Calculated properties

According to PBEsol+DMFT at 600 K with U = 6.8 eV and a fixed double counting, paramagnetic, Ni2Pd3 (C2/c) (u: 6.8, double counting: fixed, bands: pbesol, kelvin: 600) has a DMFT gap in the paramagnetic phase of 0.0 eV, a mass enhancement m*/m from DFT+DMFT of 2.18, a γ_DMFT per f.u. of 78.9 mJ/(mol K²), a largest long-lived local moment of the paramagnet along a single axis from dynamical mean-field theory of 0.64 μ_B and a largest unscreened (instantaneous) local moment along one axis within DMFT of 1.07 μ_B.
According to r2SCAN+rVV10, GeS2-II has an incompressibility of 27 GPa. In experiments on GeS2 (amorphous), the bulk modulus is 13.5 GPa.
According to r2SCAN+U, CaV2O(PO4)2 (Pnma, No. 62) has a G of 52 GPa and a Young's modulus of 132 GPa.
At the HSE06 level, MgHfO3 (R3c, No. 161) shows a theoretical smallest valence-to-conduction band separation at the same k-point of 6.94 eV.
At the r2SCAN level, CaLa2Bi2 (Pnma, No. 62) (nonmagnetic calculation) shows a ρ_calc of 6.66 g/cc, an atomisation energy per atom of 3.87 eV/atom and a DOS at E_F of 1.113 per eV per atom.
According to r2SCAN, SrGdNiO4 (I4mm, No. 107) has a ρ_calc of 7.13 g/cc, a formation energy ΔE_cp relative to the most competing phases of 12 meV atom⁻¹, an atomisation energy per atom of 5.74 eV/atom and a DOS at E_F of 0.08 per eV per atom.
According to r2SCAN, MgGeN2 (I-42d, No. 122) has a ρ_calc of 4.42 g/cc and an atomisation energy per atom of 4.49 eV/atom. Experiment gives MgGeN2 (Pna21) a density of 4.41 g/cm³ (X-ray density, X-ray powder diffraction).
At the r2SCAN level, the anhydrite-type NaClO4 (010) surface shows a surface energy per unit area of 0.1 J m-2.
According to r2SCAN, Ca3Sn2O7 (Cmcm, No. 63) has a formation energy per atom of -2.6 eV/atom.
According to HSE06, Ag2NiF4 (P2_1/c, No. 14) has a theoretical smallest valence-to-conduction band separation at the same k-point of 2.83 eV.
According to r2SCAN, VGe2 (P6_222, No. 180) has a formation energy per atom of -0.1 eV/atom.
At the HSE06 level, AgBC4N4 (P-43m, No. 215) shows a magnetic moment of 0.0 μB per atom.
At the r2SCAN level, the Ti3CO (33-1) surface (C2/c, No. 15) shows a workfunction of 3.3 eV.
At the r2SCAN level, the Ni2Nb8O15 (113) surface (C2/c, No. 15) shows a surface energy per unit area of 1.2 J m-2.
At the HSE06 level, NaBaAlH6 (F-43m) shows a theoretical smallest valence-to-conduction band separation at the same k-point of 3.93 eV.
According to r2SCAN, HfPdGa2 (Pnma, No. 62) has a ρ_calc of 10.78 g/cc, a formation energy ΔE_cp relative to the most competing phases of -5 meV atom⁻¹, an atomisation energy per atom of 4.70 eV/atom and a DOS at E_F of 0.14 per eV per atom.
According to r2SCAN+rVV10, HgInAsSe (P-4m2, No. 115) has a ρ_calc of 6.78 g/cc, a formation energy ΔE_cp relative to the most competing phases of 76 meV atom⁻¹, an atomisation energy per atom of 2.55 eV/atom and a DOS at E_F of 0.02 per eV per atom.
According to r2SCAN, Mg4MnB10 (P6/mmm, No. 191) has a theoretical bandgap of 0.0 eV.
At the r2SCAN+rVV10 level, Hg2Zn2TeSe3 (C2, No. 5) shows a formation energy per atom of -0.5 eV/atom.
According to HSE06, LiRhO2 (Fd-3m) has a theoretical bandgap of 3.4 eV.
According to HSE06, kesterite Ag2ZnGeS4 (I-4, No. 82) has a theoretical bandgap of 2.2 eV. Experiment gives Ag2ZnGeS4 (phase not stated) a band gap of 2.5 eV (powder).
At the r2SCAN+DMFT at 600 K with a fixed double counting level, CaV3O6 (C2, No. 5) (double counting: fixed, bands: r2scan, kelvin: 600) shows a proportion of states on the magnetic ions at the poorer edge of the DMFT band gap, defined as 0 if the gap is absent or set by a broad band of 0.00 %.
According to the RPA on the spins' coupling (on r2SCAN+U's orbitals), Sr6Co3RuO12 (R32) (u: 5.0) (remark: too small to rank the orders) has an energy of antiparallel relative to parallel spins in the random phase approximation of -4 meV per magnetic atom.
At the HSE06 level, Ga2TeSe2 (I4_1md, No. 109) shows a theoretical bandgap of 2.5 eV.